* monoclinic hafnium oxide (No. 14), V_O–Lu_Hf complex, charge +1, on the O site with 3 Hf at 2.04 to 2.14 Å, atom: Lu with 6 O at 2.13 to 2.27 Å, part of the defect: PBEsol ΔSCF on r²SCAN geometries (remark: such values missed their lab check, which had only other elements) Lu 4d core-level binding energy shift relative to substitutional Lu on the Hf site in charge state -1 0.83 eV